Simulation summary

Formula	System	Method	Remark	Cl–Si bond length in the adsorbate [Å]	Intra-adsorbate Si–Si bond length [Å]
Si₂Cl₆* on NbSi₂(101̄2) (Si-terminated) with 5.2 Br per nm² pre-adsorbed	surface cell area 1.53 nm²	rev-vdW-DF2	the surface itself rearranges	2.05	2.34